We ran r2SCAN+rVV10 on PH3 adsorbed on α-quartz SiO2(0001) with 9.7 × 10¹⁴ geminal silanols per cm² (coverage 0.70 per nm², intact) and found that its shortest nonbonded distance from P of the adsorbed species to Si of the substrate surface is 3.82 Å and its maximum adsorption-induced P–H bond length change is -0.002 Å.